Nb8CN3 [P-3m1], neutral N vacancy (site 1 of 2), 48-atom cell | r2SCAN+SOC | electronic density of states near the Fermi level (within about 0.4 eV): 0.496 states/eV per atom
CaCuBi [P63mc] | r2SCAN (remark: doubtful: it relaxed to a cell whose proportions differ from the given one's by over 8%) | electronic density of states near the Fermi level (within about 0.4 eV): 0.149 states/eV per atom
trigonal HfTiSe3Te [#156] | r2SCAN+SOC (remark: doubtful) | electronic density of states near the Fermi level (within about 0.4 eV): 0.356 states/eV per atom
Zr4CN3 [P-1], neutral Zr vacancy (site 5 of 5), 32-atom cell | BEEF-vdW | electronic density of states near the Fermi level (within about 0.4 eV): 0.246 states/eV per atom
trigonal Co2AlSi2 [#164] | r2SCAN | electronic density of states near the Fermi level (within about 0.4 eV): 0.322 states/eV per atom
cubic YScAgIn [#216], neutral In-on-Ag antisite (In_Ag), supercell of 32 atoms | vdW-DF3-opt1 | electronic density of states near the Fermi level (within about 0.4 eV): 0.861 states/eV per atom
hexagonal NiCo2Ge2 [#187], Au dopant on a Ni site (Au_Ni), 1-in-6 replacement | r2SCAN+rVV10 (remark: not the ground state) | electronic density of states near the Fermi level (within about 0.4 eV): 0.538 states/eV per atom | spin polarization ratio near the Fermi energy: -37.51 % | net spin magnetization integrated over the cell: 16.85 μB | max. atomic spin moment ms: 1.796 μB
orthorhombic Sc3PdO [#63] | HSE06 | electronic density of states near the Fermi level (within about 0.4 eV): 0.596 states/eV per atom
trigonal CaPt3B [#162], neutral Ca self-interstitial (Ca_i), supercell of 30 atoms | HSE06 | electronic density of states near the Fermi level (within about 0.4 eV): 0.260 states/eV per atom
Pt5Ag3 [C2/m], Cu substituting for Ag (site 1 of 2), 1 in 9 | HSE06 | electronic density of states near the Fermi level (within about 0.4 eV): 0.615 states/eV per atom
MoWSe6 [Amm2] | LDA | electronic density of states near the Fermi level (within about 0.4 eV): 0.539 states/eV per atom
TiCu4 [I4/m] | PBEsol (remark: doubtful: it relaxed to a cell whose proportions differ from the given one's by over 8%) | electronic density of states near the Fermi level (within about 0.4 eV): 0.566 states/eV per atom
Hf3Zr2S6Te4 [P1] | HSE06+D3(BJ) | electronic density of states near the Fermi level (within about 0.4 eV): 0.145 states/eV per atom
FeIn2O4 [I41/amd] | LDA+U (remark: doubtful: the run may have ended in a false, metastable or unconverged electronic or spin state) | electronic density of states near the Fermi level (within about 0.4 eV): 0.411 states/eV per atom | spin polarization ratio near the Fermi energy: -94.37 %
tetragonal Sc2HfZrIr2Co2 [#115] | r2SCAN (remark: doubtful: a missing or small moment may come from starting with too little spin, or none) | electronic density of states near the Fermi level (within about 0.4 eV): 0.731 states/eV per atom
monoclinic MgPd4Sb [#12], neutral Sb-on-Pd antisite (Sb_Pd) (next to 3 Mg, 7 Pd and 2 Sb), supercell of 36 atoms | optB88-vdW | electronic density of states near the Fermi level (within about 0.4 eV): 0.380 states/eV per atom